Simulation summary

We ran a mean-field microkinetic model on RPBE//rev-vdW-DF2 (worse than guessing on published processes) on Cu grown by thermal ALD on Cu(111) from Cu(hfac)(COD)/(CH3)2NNH2 (doses: 10 Pa for 2 s then 100 Pa for 10 s, with 5 s purges, cod: 1,5-cyclooctadiene, hfac: hexafluoroacetylacetonate) (remark: this model missed its lab check; the precursor already loosens a ligand as it lands; the model has no sink for the precursor's carbon, so any that stays limits growth; no growth of Cu; that may be false, as this functional puts deposition too far uphill) and found that its net Cu GPC at 100 °C is 0.00 atoms/nm², its net Cu GPC at 200 °C is 0.00 atoms/nm², its net Cu GPC at 300 °C is 0.00 atoms/nm² and its net Cu GPC at 400 °C is 0.00 atoms/nm².